rhombohedral ordered Ca₂AsBr₀.₅I₀.₅ (R-3m) | DFT-PBEsol | static permittivity: 13
rhombohedral LiLu₂NbO₆ (R3), at the lattice parameters of LiLa₂NbO₆ | DFT (r2SCAN) | static permittivity: 25
8H-SiC (P63mc), -3% uniaxial strain along [1-100] | DFT (r2SCAN) | static permittivity: 10; vs experimental value: unstrained SiC (6H, P63mc): static permittivity 10.2 (low frequency)
rhombohedral ScZn₃InO₆ (R3m), 4 GPa | DFT-PBEsol | static permittivity: 12
rhombohedral LiMgH₃ (R3c) | DFT-PBEsol | static permittivity: 11
rhombohedral KAgF₆ (R-3m), 1.5 GPa | DFT-PBEsol | static permittivity: 5
triclinic GaAsS₃Se (P1) | DFT (r2SCAN) | static permittivity: 9
tetragonal AgSc₂AsSe₂ (I-4m2) | DFT (r2SCAN) | static permittivity: 10
monoclinic Fr₂Na₃Br₂Cl₃ (Cm) | DFT (r2SCAN) | static permittivity: 6
trigonal Fr₂HfF₆ (P-3m1) | r2SCAN+D3(BJ)-ATM | static permittivity: 7
tetragonal K₄GaI₅ (I4) | DFT-PBEsol | static permittivity: 9
orthorhombic ordered MgSe₀.₂S₀.₄Te₀.₄ (Imm2) | DFT-PBEsol | static permittivity: 8
monoclinic Y₂C₃N₆ (C2/m), ε_biax = +1.2% in the (001) plane | DFT (r2SCAN) | static permittivity: 11
monoclinic ordered Sn₀.₅Si₀.₅SSe (C2) | DFT-PBEsol | static permittivity: 10
tetragonal Li₂CsI₃ (P-4m2), 4 GPa | r2SCAN+D4 | static permittivity: 5
rhombohedral Ba₂CdTeO₆ (R-3), +3.6% (0001) biaxial strain, out-of-plane dimension fixed | r2SCAN+D3(BJ)-ATM | static permittivity: 22